With PBEsol on HSE06 geometries, we obtain for a pair made of a C-on-Si antisite defect and a substitutional vanadium impurity at the Si site in 4H-silicon carbide (4H polytype, charge 0, spin 1/2, on the quasi-cubic site of Si and the quasi-cubic site of Si, about C1 symmetry, nucleus: V with 4 C at 1.96 to 1.99 Å, part of the defect and with the most spin) (remark: not checked against measurements) a ⁵¹V nuclear quadrupole coupling constant (NQCC) of 4.01 MHz.